First-principles data

* Co9Ge4H2 in Fmm2: r²SCAN net magnetization 0.0 μB per atom